Calculated properties

With DD-r2SCANH with spin-orbit coupling, we obtain for gold(I) chloride (space group P3₂21) a DD-r²SCANH direct–fundamental gap difference Eg,dir − Eg of 0.18 eV. Calculations on CuAu-ordered In₀.₅Ga₀.₅P with DD-r2SCANH with spin-orbit coupling yield a DD-r²SCANH direct–fundamental gap difference Eg,dir − Eg of 0.00 eV.